Calculated properties

Within r2SCAN, a Ga atom (bonded to 5 O at 1.86 to 2.00 Å) in amorphous indium gallium oxide with an atomic In:Ga ratio of 1:2 (defect-free, quenched sample 3) (remark: such values missed their lab check; a learned potential made the glass) is found to have a ⁷¹Ga quadrupolar coupling constant C_Q of 10.6 MHz and an electric-field-gradient (EFG) asymmetry η of 0.86.
An O atom (bonded to 4 Zn at 1.92 to 2.16 Å) in amorphous indium zinc oxide with an atomic In:Zn ratio of 1:3 (defect-free, quenched sample 5) was studied in r2SCAN (remark: such values missed their lab check; a learned potential made the glass), where its oxygen-17 quadrupolar coupling C_Q equals -2.80 MHz and its electric-field-gradient (EFG) asymmetry η equals 0.75.
Within rev-vdW-DF2//r²SCAN+rVV10, the etch step (*Ge)(*Si)(*SiH)Ge(OH) + H2O(g) + H2O(g) → (*Si)(*SiH)Ge(OH)2 + *GeH + H2O(g) (H2O breaking the Ge-Ge back bond, with a second H2O as the proton's relay) on (2×1)-reconstructed Si0.5Ge0.5(100) surface with each dimer atom terminated by one hydrogen atom (at the Ge that starts bonded to O at 1.81, Si at 2.40, Si at 2.47 and Ge at 2.45 Å, whose 2.45 Å bond breaks, 1.22 nm² cell) (remark: not checked against measurements; one random arrangement of the alloy) is found to have a coadsorption energy E_coads of both reactant molecules (negative = bound) of -0.91 eV, an E(separated products) − E(separated reactants) of 0.58 eV, an E(adsorbed products) − E(separated reactants) of 0.13 eV and a desorption energy of the gas-phase product of 0.45 eV.
Within rev-vdW-DF2, a bilayer of HfSSe (S-Hf-Se from the bottom) in AbC AbC stacking (sites lettered from the bottom, anions in capitals) (remark: not checked against measurements) is found to have a valence band edge referenced to the upper vacuum level of -5.894 eV and an E_CBM w.r.t. the vacuum above the top surface of -5.255 eV.
Within r2SCAN, silicon diffusion by exchange with a vacancy in hexagonal MoC (P-6m2) (on Mo's site, paired with a vacancy of Mo) (remark: not checked against measurements; activation energies built on it missed their lab check) is found to have a migration barrier within the (001) plane of 2.88 eV, an upper bound on the barrier to 3D long-range migration, Em of 3.57 eV and an E_saddle,max (solute hops) − E_min (solute–vacancy pair) of 0.79 eV.
Within r²SCAN+rVV10//rev-vdW-DF2, C2H5(ads) on the mixed Si–Ti termination of C54-TiSi2(131) (unit cell edges a < b < c) (remark: the same calculation in rev-vdW-DF2 missed its lab check) is found to have an E_f (vs. CH4(g), H2(g)) of 0.67 eV.
A surface Hf atom (bonded to 4 O and 2 F, and to N of the adsorbate; 1.0 Å below the adsorbate-free surface's top heavy atom) beside intact adsorbed pyridine on fluorinated monoclinic HfO2(001), with 7.6 bridging F per nm² (coverage 0.95 per nm²) was studied in r²SCAN ΔSCF on r²SCAN+rVV10 geometries (remark: its lab check passed, but had no case like this; one of several forms of this termination; the surface is metastable, as it has a lower form; its calibration, in a metal, may not carry over; less sure for a transition metal in a compound), where its EB(Hf 4f7/2) (adsorbate-free surface E_vac = 0, calibrated to one experimental line) equals 22.58 eV.
Within HSE06 on r²SCAN geometries, an O atom (neighbours Zn at 1.90 Å (which has 3 O), Zn at 2.00 Å (4 O), In at 2.05 Å (4 O); 2.77 Å from the defect) at an O vacancy with one H 2.7 Å away (charge 0; as H on metal; the missing O was bonded to 1 In and 3 Zn; the metals nearest to the vacant site are Zn at 1.9 Å, Zn at 2.0 Å, In at 2.2 Å, Zn at 2.2 Å and Zn at 3.1 Å) in amorphous oxide with a metal composition of In:Ga:Zn = 5:1:6 (remark: a learned potential made the glass; it may ionize in a larger cell; this form is never the stable one in HSE06) is found to have a s-channel spin population in the atom's projector augmented-wave sphere of 0.007 electrons and an on-site p spin magnetisation within the PAW radius of 0.016 electrons.